Calculations on the O atom (of those within 4 Å) whose 1s level changes most at an O vacancy holding one H (charge -1; with two electrons trapped on metals) in amorphous In-Ga-Zn-O (In:Ga:Zn = 1:2:1) with HSE06 ΔSCF on r2SCAN geometries (remark: not checked against measurements; a learned potential made the glass; without the cell's charged background, about 0.2 eV higher per unit of positive charge; some sites may ionize in a larger cell; some sites aren't minima in HSE06; some sites include a lasting rearrangement of the glass; most sites are probably less stable than at charge +1) yield an average O 1s chemical shift from the mean oxygen binding energy in the defect-free film (12 sites) of -0.30 eV, an O 1s chemical shift with respect to the average O 1s binding energy in the defect-free film, lowest of 12 sites of -1.02 eV and a maximum ΔE_B(O 1s) over 12 sites, referenced to the mean for O in the defect-free film of 0.30 eV.